Computed values

PET-OMat-S (machine-learned potential) predicts that cubic Hg2Bi in Fd-3m has an energy of formation of 0.23 eV per atom.